Calculated properties

According to TPSS, V3CoNi2Si3 (space group P3m1) (remark: doubtful: it includes the strain energy of another functional's geometry) has a formation energy of -0.1 eV atom⁻¹.

According to DFT-PBEsol, Mo3B4 (space group Immm) has a Debye temperature Θ_D from the average sound velocity of 757.2 K.

At the MACE-MPA-0 (machine-learned potential) level, FeSi-type CrGe (-3% biaxial strain parallel to (001), zero out-of-plane strain) shows a strain energy per atom of 29.48 meV/atom and a half-trace of the in-plane stress tensor (compression negative) of -12.52 GPa.

According to DFT-HSE06, MgZr4N5 (space group Immm) (under biaxial strain of -1.5% in the (001) plane) has an average volume per atom of 11 Å³ per atom.

At the DFT-r2SCAN level, MnIrZn4 (space group C2/m) shows a bulk modulus B of 146 GPa.

At the PET-OMat-S (machine-learned potential) level, HfZr3Mo2Ge4 (space group Amm2) shows an average volume per atom of 18 Å³ per atom.

According to r2SCAN+rVV10, IrC4N2H4Br2 (space group Cmmm) (remark: doubtful) has an average volume per atom of 12 Å³ per atom.

According to MACE-MPA-0 (machine-learned potential), CoNi3Ag4 (space group R3m) (remark: without LO-TO splitting) has a highest Γ-point phonon frequency of 246 cm-1.

According to PBEsol+DMFT, Mn2Co4SiGe (space group P4/mmm) has a largest local d moment surviving at long times in the paramagnet of 3.370 Bohr magnetons and a largest instantaneous d-electron local moment of 3.553 Bohr magnetons.

At the revTPSS level, CsRbPb2Br6 (space group P4/mmm) (sheared by +3.6% between the [110] and [001] axes) shows a calculated min. direct gap of 1.778 eV.

At the DFT-r2SCAN level, Hf5TeS3 (space group Cm) shows a crystallographic density D_x of 10.06 g/cc, an average nearest-neighbor distance of 2.648 Å, a lattice constant a of 14.45 Å, a b of 3.482 Å, a c of 9.955 Å and a cell angle beta (conventional cell) of 132.7 °.

According to DFT-r2SCAN, C16H4F6P2S2 (space group P-1) has a hole effective mass m_h* harmonically averaged over directions of 2.859 m_0.

According to HISS, C16H2Br2F10N4 (space group P-1) has a calculated energy gap of 3.3 eV.

According to M06-2X, C5H10N2O6 (space group P21) (pressure: 6 GPa) has a calculated energy gap of 9.5 eV.

At the rev-vdW-DF2 level, PbSiC2 (space group R3m) shows an electronic density of states near the Fermi level (within about 0.2 eV) of 0.253 states/eV per atom.

According to MACE-MPA-0 (machine-learned potential), Fe4Co5 (space group I4/mmm) has a lowest q = 0 optical phonon frequency ν_opt (minus sign if imaginary) of 95.76 cm-1.

According to BEEF-vdW, Nb3V (space group Cmcm) (uniaxial [001] strain of -2%) has an electronic density of states near the Fermi level (within about 0.2 eV) of 1.585 states/eV per atom, a strain energy per atom of 3.713 meV/atom and a σ (uniaxial, tension positive) of -3.010 GPa.

According to HSE06+D3(BJ), C18H10F2N2O4 (space group P-1) has a calculated energy gap of 0.0 eV.

At the DFT-PBEsol level, Sc2Zn2SiGe (space group P-6m2) (using the Eu2Zn2SiGe cell parameters) shows an average nearest-neighbor distance of 2.678 Å and an average distance from the Sc site to its 12 nearest neighbors of 3.180 Å.

According to SevenNet-l3i5 (machine-learned potential), Lu6TeO12 (space group R-3) has a formation energy of -3.2 eV atom⁻¹.

At the DFT-HSE06 level, a sheet of GaB3N2P2 (remark: doubtful) shows an E_vac − E_VBM of 5.8 eV.

At the PET-OMat-S (machine-learned potential) level, HfMo2Si3C6 (space group P3m1) shows an average volume per atom of 12 Å³ per atom.

At the DFT-PBEsol level, Mg4SSe2Te (space group C2) shows a total energy with respect to the P-4m2-ordered phase of -1.265 meV/atom.

According to DFT-r2SCAN, Sr2In6Si (space group P-3m1) has a lattice constant a of 6.675 Å, a c of 6.333 Å, a crystallographic density D_x of 6.064 g/cc and an average nearest-neighbor distance of 3.004 Å.

According to r2SCAN+D3(BJ), Zr3Se2Te4 (space group P-3m1) has a formation energy of -1.2 eV atom⁻¹.

At the MACE-MPA-0 (machine-learned potential) level, ZrTiMoN3 (space group I4mm) (remark: without LO-TO splitting) shows a highest Γ-point phonon frequency of 545 cm-1.

At the DFT-HSE06 level, TiAg3 (space group Fm-3m) (remark: doubtful: it includes the strain energy of another functional's geometry) shows a formation energy of 0.2 eV atom⁻¹.

According to DFT-r2SCAN, Sr4Pd2Au (space group R3m) (ordering with R3m symmetry, 75% of pairs unlike) has a formation energy of -0.6 eV atom⁻¹.

At the DFT-r2SCAN level, Ti4Cu3 (space group I4/mmm) (using the Ti4Ag3 cell parameters) shows an average nearest-neighbor distance of 2.844 Å and an average distance from the Cu site to its 12 nearest neighbors of 2.865 Å.

According to PBEsol+DMFT, Pd7Pb (space group Fm-3m) has a largest local d moment surviving at long times in the paramagnet of 0.082 Bohr magnetons, a largest instantaneous d-electron local moment of 0.711 Bohr magnetons and a mass enhancement m*/m of 1.145.

At the DFT-r2SCAN level, CrHgO2 (space group R-3m) shows an average volume per atom of 13 Å³ per atom.

At the DFT-HSE06 level, Hf2TiPd2Ni2Sb4 (space group Pm) shows a calculated energy gap of 0.0 eV.